When the (100) surface of RaY2F8 (C2/m) is calculated with DFT (r2SCAN), the ionization potential is 8.82 eV.
We ran DFT (r2SCAN) on the (111) surface of VLaN₃ (C2/m) and found that its ionization potential is 4.02 eV.
When the (0001) surface of Bi₂Pb₅Te₈ (P3̄m1) is calculated with r2SCAN+rVV10, the ionization potential is 5.24 eV.
When the (010) surface of ThCuKS₃ (Cmcm) is calculated with DFT (r2SCAN), the ionization potential is 3.20 eV.
When the (0001) surface of Ca₂SrP₂ (P3̄m1) is calculated with DFT (r2SCAN), the ionization potential is 3.08 eV.
We ran DFT (r2SCAN) on the (0001) surface of CuLuS₂ (P6₃/mmc) and found that its ionization potential is 5.42 eV.
When the (0001) surface of Bi₂GeTe₄ (R3̄m) is calculated with r2SCAN+rVV10, the ionization potential is 5.40 eV.
We ran DFT (r2SCAN) on the (110) surface of Ga₂GeSe (I4̄2d) and found that its ionization potential is 5.06 eV.
When the (210) surface of aragonite calcium carbonate (Pnma) is calculated with DFT (r2SCAN), the ionization potential is 5.89 eV.
We ran r2SCAN+rVV10 on the (101̄0) surface of LiAsF₆·3H₂O (P6₃mc) and found that its ionization potential is 8.82 eV.
When the (112̄0) surface of benitoite-type SnBaSi₃O₉ is calculated with DFT (r2SCAN), the ionization potential is 6.16 eV.
We ran DFT (r2SCAN) on the (110) surface of CaNb2O(P4O13)(P2O7) (C2/m) and found that its ionization potential is 7.83 eV.
When the (100) surface of dimanganese silicate (Pnma) is calculated with r2SCAN+U, the ionization potential is 4.52 eV.
We ran DFT (r2SCAN) on the (011̄) surface of triclinic zinc molybdenum oxide and found that its ionization potential is 7.51 eV.
We ran DFT (r2SCAN) on the (112̄0) surface of BiLaO₃ (R3c) and found that its ionization potential is 4.48 eV.
When the (001) surface of Ga₂CuAsTe₂ (I4̄m2) is calculated with DFT (r2SCAN), the ionization potential is 4.66 eV.
When the (001) surface of In₅AgSe₈ (P4̄2m) is calculated with r2SCAN+rVV10, the ionization potential is 5.69 eV.
We ran r2SCAN+D4 on the (0001) surface of CuSbS₃ (R3̄) and found that its ionization potential is 5.93 eV.
We ran DFT (r2SCAN) on the (311̄) surface of La₂N₂S (C2/c) and found that its ionization potential is 2.81 eV.
When the (010) surface of Au₂BaSiS₄ (I222) is calculated with DFT (r2SCAN), the ionization potential is 5.91 eV.
We ran r2SCAN+rVV10 on the (010) surface of MgCu₂SiSeS₃ (Pmn2₁) and found that its ionization potential is 5.14 eV.
We ran r2SCAN+U on the (110) surface of TaTiFeO₆ (P4₂nm) and found that its ionization potential is 7.61 eV.
When the (112̄0) surface of ordered Cd₀.₂Zn₀.₈Te (P3m1) is calculated with r2SCAN+rVV10, the ionization potential is 5.51 eV.
When the (102̄) surface of Ta₃BiO₉ (P2₁/m) is calculated with DFT (r2SCAN), the ionization potential is 6.91 eV.
When the (100) surface of AgPN₂ (I4̄2d) is calculated with r2SCAN+rVV10, the ionization potential is 5.56 eV.
When the (101̄0) surface of Mg₂K₂Si₂O₇ (P3̄1m) is calculated with DFT (r2SCAN), the ionization potential is 4.30 eV.
We ran DFT (r2SCAN) on the (010) surface of CaAsP₂ (P1̄) and found that its ionization potential is 3.82 eV.
We ran r2SCAN+rVV10 on the (011) surface of PdK₂Se₂ (Immm) and found that its ionization potential is 3.64 eV.
When the (110) surface of double perovskite barium magnesium tungstate is calculated with r2SCAN+rVV10, the ionization potential is 5.79 eV.
When the (100) surface of arsenopyrite-type FeAsTe (without spin polarization) is calculated with r2SCAN+rVV10, the ionization potential is 5.01 eV.
We ran r2SCAN+rVV10 on the (10-14) surface of RbCd4P3 (R-3m) and found that its ionization potential is 3.76 eV.
When the (110) surface of K2S3 (Cmc21) is calculated with DFT (r2SCAN), the ionization potential is 4.01 eV.